DFT results

bare Co(0001), band of the antisymmetric Mo-Cl stretch of Cl bonded to Co and Mo (one mode per cell) at the reacting site after the step MoOCl4 → MoOCl3* + Cl*, 0.8 nm² cell; r2SCAN+rVV10 (remark: not checked against measurements; the product may have lower forms); IR intensity per cell with the field normal to the surface 0.0 km/mol
uncovered (110) face of molybdenum, band of the wag of H bonded to Mo and Si (the higher in wavenumber of 2 such; one mode per cell) at the reacting site before the step SiH2Cl* → SiH2* + Cl* (earlier: SiH2Cl2 dissociates at its bond to Cl), cell covering 1.1 square nanometres; PBEsol (remark: not checked against measurements); IR intensity per cell with the field normal to the surface 0.2 km/mol
β-Si3N4(0001) with 6.0 NH2/nm² and 6.0 NH/nm², band of the antisymmetric Si-N stretch of N bonded to Hf and two Si (one mode per cell) at the reacting site before the step N-HfCl(NH2)2* + NH3 → N-Hf(NH2)3* + HCl (earlier: HfCl4 binds at N-H and loses Cl as HCl, then NH3 replaces the grafted group's Cl with NH2, releasing HCl (twice)), cell covering 1.5 square nanometres; rev-vdW-DF2 (remark: not checked against measurements); IR intensity per cell with the field normal to the surface 63 km/mol
(101) surface of α-cristobalite SiO2 with 4.9 Q³ silanols/nm², band of the bend of OH bonded to Si (mixed with the Si-O stretch of OH bonded to Si; motion of the slab's own bonds; the higher in wavenumber of 2 such; 2 modes per cell) at the reacting site before the step O-SiMe3* + AlMe3 → O-AlMe2* + SiMe4 (earlier: SiMe3(NMe2) binds at O-H and loses NMe2 as HNMe2), cell covering 1.6 square nanometres; r2SCAN+rVV10 (remark: not checked against measurements); IR intensity per cell with the field normal to the surface 0.5 km/mol
bare InP(110) surface with no adsorbates, band of the antisymmetric C-H stretch of CH3 bonded to N (the higher in wavenumber of 2 such; 2 modes per cell) at the reacting site after the step SiMe3(NMe2) → SiMe3* + NMe2*, cell covering 1.5 square nanometres; r2SCAN+rVV10 (remark: not checked against measurements; the product may have lower forms); IR intensity per cell with the field normal to the surface 7.7 km/mol
hydroxylated α-Al2O3(0001) (15.3 bridging OH/nm²), band of the bend of OH bonded to three Al (the lower in wavenumber of 2 such; one mode per cell) at the reacting site after the step O-SiMe3* + AlMe3 → O-AlMe2* + SiMe4 (earlier: SiMe3(NMe2) binds at O-H and loses NMe2 as HNMe2), cell covering 1.4 square nanometres; r2SCAN+rVV10 (remark: not checked against measurements; the product may have lower forms; less sure, as it couples to atoms that were held); IR intensity per cell with the field normal to the surface 35 km/mol
uncovered (111) face of iridium, band of the antisymmetric C-H stretch of CH3 bonded to C (4 modes per cell) at the reacting site after the step ZnEt2 → ZnEt* + Et*, cell covering 1.0 square nanometres; PBEsol (remark: not checked against measurements; the product may have lower forms); IR intensity per cell with the field normal to the surface 13 km/mol
clean Si0.25Ge0.75(001)-(2×1) surface, band of the Si-H stretch of SiH bonded to two Ge and Si (one mode per cell) at the reacting site after the step AsH3(g) → AsH2* + H* (at the two atoms of one dimer (bare Si and bare Si)), cell covering 2.5 square nanometres; rev-vdW-DF2 (remark: not checked against measurements; the product may have lower forms); IR intensity per cell with the field normal to the surface 14 km/mol
clean Si(001)-2×1, band of the Si-As stretch of AsH2 bonded to Si (mixed with the motion of the slab's own bonds; one mode per cell) at the reacting site after the step AsH3(g) → AsH2* + H* (at the two atoms of one dimer (bare Si and bare Sn)), 2.4 nm² cell; rev-vdW-DF2 (remark: not checked against measurements; the product may have lower forms; less sure, as it couples to atoms that were held); IR intensity per cell with the field normal to the surface 1.2 km/mol
fully OH-covered Si-face 4H-SiC(0001) surface (one OH on each surface Si), band of the symmetric C-H stretch of CH3 bonded to N (6 modes per cell) at the reacting site after the step O-H* + Hf(NMe2)4 → O-Hf(NMe2)3* + HNMe2, cell covering 1.0 square nanometres; rev-vdW-DF2 (remark: not checked against measurements; an idealized termination; the product may have lower forms); IR intensity per cell with the field normal to the surface 120 km/mol
hydroxylated monoclinic HfO2(001), with 7.6 bridging OH per nm², band of the antisymmetric Hf-O stretch of O bonded to three Hf (mixed with the bend of OH bonded to three Hf; antisymmetric Hf-O stretch of OH bonded to two Hf; the 2nd highest in wavenumber of 3 such; one mode per cell) at the reacting site after the step O-H* + HfCl4 → O-HfCl3* + HCl, 1.1 nm² cell; r2SCAN+rVV10 (remark: not checked against measurements; the product may have lower forms; less sure, as it couples to atoms that were held); IR intensity per cell with the field normal to the surface 3.4 km/mol
amorphous InGaZnO4 with 6.9 OH/nm², band of the antisymmetric C-H stretch of CH3 bonded to C (6 modes per cell) at the reacting site before the step O-H* + O-SiH2(NHtBu)* → (O)2SiH2* + tBuNH2 (earlier: SiH2(NHtBu)2 binds at O-H and loses NHtBu as tBuNH2), cell covering 1.2 square nanometres; r2SCAN+rVV10 (remark: not checked against measurements; one small patch, and a learned potential made the glass); IR intensity per cell with the field normal to the surface 40 km/mol
bare Ru(0001), band of the C-O stretch of O bonded to C and Ru (the lower in wavenumber of 2 such; one mode per cell) at the reacting site after the step W(CO)6 → W(CO)5* + CO*, 1.0 nm² cell; r2SCAN+rVV10 (remark: not checked against measurements; the product may have lower forms); IR intensity per cell with the field normal to the surface 2.8 km/mol
bare AlN(10-10) surface with no adsorbates, band of the Al-N stretch of N bonded to Al and two C (one mode per cell) at the reacting site after the step Hf(NMe2)4 → Hf(NMe2)3* + NMe2*, cell covering 0.9 square nanometres; rev-vdW-DF2 (remark: not checked against measurements; the product may have lower forms; less sure, as it couples to atoms that were held); IR intensity per cell with the field normal to the surface 2.1 km/mol
uncovered (111) face of rhodium, band of the Hf-Cl stretch of Cl bonded to Hf (one mode per cell) at the reacting site after the step HfCl4 → HfCl3* + Cl*, cell covering 1.0 square nanometres; r2SCAN+rVV10 (remark: not checked against measurements; noisy force constants; the product may have lower forms); IR intensity per cell with the field normal to the surface 21 km/mol
uncovered (110) face of tungsten, band of the antisymmetric deformation of CH3 bonded to C (4 modes per cell) at the reacting site after the step Ru(dmbd)(CO)3 → Ru(dmbd)(CO)2* + CO* (dmbd = 2,3-dimethylbutadiene), cell covering 1.1 square nanometres; r2SCAN+rVV10 (remark: not checked against measurements; the product may have lower forms); IR intensity per cell with the field normal to the surface 9.2 km/mol